oxygen vacancy (V_O) close to the interface between amorphous Al<sub>2</sub>O<sub>3</sub> and amorphous InGa<sub>3</sub>Zn<sub>2</sub>O<sub>8</sub>, a-InGa<sub>3</sub>Zn<sub>2</sub>O<sub>8</sub> side, 5.0 Å from interface 2, local coordination 2 Ga + 2 Zn by TASK (remark: one site in one model; the glass itself may hold the carrier; not converged with the cell's size; a lower structure may be missing; the same calculation in HSE06 missed its lab check) → thermodynamic charge-state transition energy (+2/0) measured from the valence band top of amorphous InGa<sub>3</sub>Zn<sub>2</sub>O<sub>8</sub> 1.93 eV